Relaxed structures from a DFT study of CO adsorbed on Al-terminated γ-TiAl(110) precovered with 13.9 N per nm²

They can include metastable forms and reference structures, such as a clean host or a free molecule. Learned potentials proposed many of the starting structures, and made any amorphous part.

A slab (Al48CN19OTi36), relaxed in rev-vdW-DF2 with the first 48 atoms held:
105
Lattice="12.1905 0 0 -4.0635 11.2331 0 0 0 22.5" pbc="T T F"
Al 0 1.404 6
Al 4.064 1.404 6
Al 8.127 1.404 6
Al 0 4.212 6
Al 4.064 4.212 6
Al 8.127 4.212 6
Al 0 7.021 6
Al 4.064 7.021 6
Al 8.127 7.021 6
Al 0 9.829 6
Al 4.064 9.829 6
Al 8.127 9.829 6
Ti 2.032 0 7.404
Ti 6.095 0 7.404
Ti 10.159 0 7.404
Ti 2.032 2.808 7.404
Ti 6.095 2.808 7.404
Ti 10.159 2.808 7.404
Ti -2.032 5.617 7.404
Ti 2.032 5.617 7.404
Ti 6.095 5.617 7.404
Ti -2.032 8.425 7.404
Ti 2.032 8.425 7.404
Ti 6.095 8.425 7.404
Al 0 1.404 8.808
Al 4.064 1.404 8.808
Al 8.127 1.404 8.808
Al 0 4.212 8.808
Al 4.064 4.212 8.808
Al 8.127 4.212 8.808
Al 0 7.021 8.808
Al 4.064 7.021 8.808
Al 8.127 7.021 8.808
Al 0 9.829 8.808
Al 4.064 9.829 8.808
Al 8.127 9.829 8.808
Ti 2.032 0 10.212
Ti 6.095 0 10.212
Ti 10.159 0 10.212
Ti 2.032 2.808 10.212
Ti 6.095 2.808 10.212
Ti 10.159 2.808 10.212
Ti -2.032 5.617 10.212
Ti 2.032 5.617 10.212
Ti 6.095 5.617 10.212
Ti -2.032 8.425 10.212
Ti 2.032 8.425 10.212
Ti 6.095 8.425 10.212
Al 3.919 1.323 11.548
Al 4.079 3.971 11.503
Al 8.078 7.036 11.519
Al 4.152 7.152 11.47
Al 0.009 1.368 11.609
Al 0.1 7 11.606
Al 8.142 9.711 11.617
Al -0.081 9.872 11.558
Al 8.22 1.44 11.706
Al -0.052 4.217 11.697
N 2.006 4.178 11.727
Al 8.209 4.286 11.676
N 2.12 7.147 11.697
Al 4.217 9.911 11.861
Ti 5.752 5.271 12.97
Ti 2.628 5.651 12.96
Ti -1.765 8.196 13.038
Ti 5.953 2.135 13.105
Ti 10.226 3.03 13.247
Ti -2.36 11.073 13.187
Ti 2.112 2.835 13.274
Ti 5.993 8.059 13.295
N 4.291 6.744 13.35
N -0.329 6.834 13.445
N -0.757 9.816 13.421
N 7.911 1.83 13.643
N -0.38 4.044 13.613
Ti 6.795 11.077 13.558
N 8.928 4.575 13.852
Al 8.138 6.306 14.05
Ti 7.367 0.023 14.234
Ti 3.102 8.31 14.168
N 5.928 3.7 14.304
Al 0.82 9.912 14.303
N 5.458 0.471 14.356
Al 3.715 1.157 14.433
Ti -1.474 5.721 14.5
N 10.654 1.559 14.56
N 6.447 6.395 14.599
N 6.653 9.373 14.639
Al 4.117 3.685 14.69
N 9.409 7.479 14.676
Al 8.491 9.132 14.729
Al 7.711 3.461 14.798
N -3.4 10.944 14.835
C 2.286 4.982 14.852
Al 0.338 1.511 14.957
Al 0.854 6.743 15.036
N 1.461 8.445 15.08
Al 4.754 6.454 15.285
Al 0.575 4.068 15.363
Al 9.133 1.61 15.647
N 4.201 8.093 15.732
Al 5.139 9.591 15.652
O 3.619 5.071 15.759
N 4.342 11.184 15.824
N -0.357 5.598 15.945

A slab (Al48CN19OTi36), relaxed in rev-vdW-DF2 with the first 48 atoms held:
105
Lattice="12.1905 0 0 -4.0635 11.2331 0 0 0 22.5" pbc="T T F"
Al 0 1.404 6
Al 4.064 1.404 6
Al 8.127 1.404 6
Al 0 4.212 6
Al 4.064 4.212 6
Al 8.127 4.212 6
Al 0 7.021 6
Al 4.064 7.021 6
Al 8.127 7.021 6
Al 0 9.829 6
Al 4.064 9.829 6
Al 8.127 9.829 6
Ti 2.032 0 7.404
Ti 6.095 0 7.404
Ti 10.159 0 7.404
Ti 2.032 2.808 7.404
Ti 6.095 2.808 7.404
Ti 10.159 2.808 7.404
Ti -2.032 5.617 7.404
Ti 2.032 5.617 7.404
Ti 6.095 5.617 7.404
Ti -2.032 8.425 7.404
Ti 2.032 8.425 7.404
Ti 6.095 8.425 7.404
Al 0 1.404 8.808
Al 4.064 1.404 8.808
Al 8.127 1.404 8.808
Al 0 4.212 8.808
Al 4.064 4.212 8.808
Al 8.127 4.212 8.808
Al 0 7.021 8.808
Al 4.064 7.021 8.808
Al 8.127 7.021 8.808
Al 0 9.829 8.808
Al 4.064 9.829 8.808
Al 8.127 9.829 8.808
Ti 2.032 0 10.212
Ti 6.095 0 10.212
Ti 10.159 0 10.212
Ti 2.032 2.808 10.212
Ti 6.095 2.808 10.212
Ti 10.159 2.808 10.212
Ti -2.032 5.617 10.212
Ti 2.032 5.617 10.212
Ti 6.095 5.617 10.212
Ti -2.032 8.425 10.212
Ti 2.032 8.425 10.212
Ti 6.095 8.425 10.212
Al -0.011 1.387 11.413
Al 4.046 1.344 11.486
Al -0.07 4.159 11.477
Al 8.224 9.714 11.46
Al 8.118 1.409 11.622
Al 4.118 4.009 11.649
Al 8.125 4.255 11.554
Al 8.116 7.046 11.587
Al 4.134 7.059 11.57
Al -0.084 9.853 11.601
Al 0.011 7.075 11.679
N 2.074 4.137 11.848
Al 4.141 9.897 11.786
N 2.108 7.091 11.861
Ti 1.933 0.096 12.931
Ti -1.913 5.41 12.894
Ti 10.247 2.403 12.973
Ti 6.025 5.29 13.051
Ti 5.967 2.289 13.171
Ti 2.56 5.571 13.184
Ti 6.728 10.869 13.231
N -3.593 10.145 13.313
N -0.66 3.899 13.382
N -0.798 6.936 13.427
Ti -2.086 8.461 13.422
Ti 1.286 3.109 13.529
N 8.399 5.163 13.472
Ti 5.696 8.19 13.492
N -0.813 9.98 13.45
N 8.118 1.907 13.581
Ti 2.761 8.333 13.8
Ti 7.249 0.172 14.196
N 10.885 1.137 14.428
N 1.932 1.404 14.401
N 6.2 3.782 14.406
Al 8.063 6.778 14.423
Al 0.733 10.07 14.378
N 5.362 0.611 14.482
N 6.266 6.639 14.545
Al 8.054 3.663 14.55
Al 3.765 1.626 14.662
C 1.408 4.923 14.652
Al 0.514 6.803 14.711
N 6.479 9.544 14.729
Al 4.387 3.993 15.005
N 1.27 8.439 14.953
N 9.179 8.06 15.057
N 4.128 8.201 15.154
Al 8.286 9.7 15.231
Al -0.79 3.683 15.357
Al 4.598 6.447 15.361
Al 0.348 1.143 15.498
Al 9.384 1.506 15.457
N 9.551 3.333 15.579
O 0.346 5.216 15.644
Al 4.921 9.734 15.648
N 8.259 0.123 15.833

A slab (Al48N19Ti36), relaxed in rev-vdW-DF2 with the first 48 atoms held:
103
Lattice="12.1905 0 0 -4.0635 11.2331 0 0 0 22.5" pbc="T T F"
Al 0 1.404 6
Al 4.064 1.404 6
Al 8.127 1.404 6
Al 0 4.212 6
Al 4.064 4.212 6
Al 8.127 4.212 6
Al 0 7.021 6
Al 4.064 7.021 6
Al 8.127 7.021 6
Al 0 9.829 6
Al 4.064 9.829 6
Al 8.127 9.829 6
Ti 2.032 0 7.404
Ti 6.095 0 7.404
Ti 10.159 0 7.404
Ti 2.032 2.808 7.404
Ti 6.095 2.808 7.404
Ti 10.159 2.808 7.404
Ti -2.032 5.617 7.404
Ti 2.032 5.617 7.404
Ti 6.095 5.617 7.404
Ti -2.032 8.425 7.404
Ti 2.032 8.425 7.404
Ti 6.095 8.425 7.404
Al 0 1.404 8.808
Al 4.064 1.404 8.808
Al 8.127 1.404 8.808
Al 0 4.212 8.808
Al 4.064 4.212 8.808
Al 8.127 4.212 8.808
Al 0 7.021 8.808
Al 4.064 7.021 8.808
Al 8.127 7.021 8.808
Al 0 9.829 8.808
Al 4.064 9.829 8.808
Al 8.127 9.829 8.808
Ti 2.032 0 10.212
Ti 6.095 0 10.212
Ti 10.159 0 10.212
Ti 2.032 2.808 10.212
Ti 6.095 2.808 10.212
Ti 10.159 2.808 10.212
Ti -2.032 5.617 10.212
Ti 2.032 5.617 10.212
Ti 6.095 5.617 10.212
Ti -2.032 8.425 10.212
Ti 2.032 8.425 10.212
Ti 6.095 8.425 10.212
Al -0.006 1.398 11.428
Al 4.027 1.348 11.491
Al -0.07 4.179 11.487
Al 4.166 7.045 11.547
Al 8.194 9.715 11.48
Al 8.107 1.405 11.625
Al 4.119 4.031 11.608
Al 8.144 4.247 11.57
Al 8.116 7.042 11.589
Al -0.092 9.848 11.612
Al -0.029 7.061 11.69
N 2.12 7.095 11.842
Al 4.148 9.892 11.761
N 1.977 4.143 11.861
Ti 1.892 0.093 12.907
Ti 10.255 2.414 12.919
Ti 6.04 5.295 13.015
Ti -1.908 5.358 12.964
Ti 2.584 5.588 13.089
Ti 5.937 2.26 13.168
N -3.625 10.152 13.339
Ti 6.74 10.953 13.278
Ti -2.089 8.432 13.416
Ti 1.237 3.054 13.516
N -0.633 3.882 13.525
N 8.395 5.103 13.517
N -0.806 6.903 13.478
Ti 5.706 8.196 13.487
N -0.85 9.975 13.454
N 8.088 1.866 13.608
Ti 2.742 8.327 13.719
Ti 7.198 0.098 14.144
N 1.883 1.385 14.429
Al 3.732 1.564 14.44
N 6.13 3.779 14.373
Al 8.047 6.729 14.427
Al 0.677 10.04 14.405
N 5.34 0.563 14.476
N 10.873 1.266 14.562
Al 7.97 3.638 14.602
N 6.249 6.625 14.552
Al 0.654 6.722 14.629
Al 4.254 3.996 14.707
N 6.444 9.572 14.744
N 1.28 8.434 14.914
N 9.154 8.016 15.045
N 4.121 8.182 15.057
Al 8.25 9.623 15.222
Al 4.55 6.424 15.296
Al 9.194 1.453 15.401
Al -1.027 3.251 15.398
Al 0.381 0.974 15.564
Al 4.884 9.685 15.659
N 8.151 0.032 15.803
N 9.331 3.247 15.756
